[DFT (r2SCAN)] W₀.₅Cr₀.₅ [Im-3m, #229], chemically disordered alloy: mixing enthalpy ΔH_mix = 167.6 meV per atom, regular solution parameter Ω = 0.670 eV per shared site, ρ = 13.71 g/cm3, volume in excess of the Vegard's law prediction = -0.8 %
[DFT (r2SCAN)] AlP₀.₉₂₃N₀.₀₇₇ [F-43m, #216], chemically disordered alloy: mixing enthalpy ΔH_mix = 57.9 meV per atom, regular solution parameter Ω = 1.632 eV per shared site, ρ = 2.41 g/cm3, volume in excess of the Vegard's law prediction = -0.5 %
[DFT (r2SCAN)] Cu₂Hg₀.₇₅Mn₀.₂₅SnS₄ [I-42m, #121], chemically disordered alloy: mixing enthalpy ΔH_mix = 1.2 meV per atom, regular solution parameter Ω = 0.049 eV per shared site, spin magnetisation per atom = 0.00 μB/atom, ρ = 5.30 g/cm3, volume in excess of the Vegard's law prediction = 0.0 %
[DFT (r2SCAN)] Ni₀.₄₇₆Co₀.₅₂₄Si₂ [Fm-3m, #225], chemically disordered alloy: mixing enthalpy ΔH_mix = -46.9 meV per atom, regular solution parameter Ω = -0.565 eV per shared site, ρ = 5.04 g/cm3, volume in excess of the Vegard's law prediction = -0.9 %
[DFT (r2SCAN)] Al₀.₆₃₃Sc₀.₃₆₇N [P6₃mc, #186], chemically disordered alloy: mixing enthalpy ΔH_mix = 121.8 meV per atom, regular solution parameter Ω = 1.049 eV per shared site, ρ = 3.39 g/cm3, volume in excess of the Vegard's law prediction = 1.3 %
[DFT (r2SCAN)] Pt3Ge0.25Al0.75 [I4/mcm], random alloy: mixing enthalpy ΔH_mix = -3.7 meV per atom, regular solution parameter Ω = -0.080 eV per shared site, ρ = 17.41 g/cm3, volume in excess of the Vegard's law prediction = -0.1 %
[r2SCAN+U] CaV₁.₅Al₀.₅O₄ [P2₁/c, #14], chemically disordered alloy: mixing enthalpy ΔH_mix = 8.7 meV per atom, regular solution parameter Ω = 0.162 eV per shared site, ρ = 4.47 g/cm3, volume in excess of the Vegard's law prediction = 0.1 %
[DFT (r2SCAN)] Y₆W₀.₂₅Te₀.₇₅O₁₂ [R-3, #148], chemically disordered alloy: mixing enthalpy ΔH_mix = 0.0 meV per atom, regular solution parameter Ω = 0.003 eV per shared site, ρ = 5.59 g/cm3, volume in excess of the Vegard's law prediction = 0.0 %